formula & method & remark & formation energy [eV/atom] \\
\hline
amorphous Si-Al-O-N (cation ratio Si:Al = 69:31, N/(N+O) = 0.37) & DFT-r2SCAN & a learned potential made the glass & -2.203 \\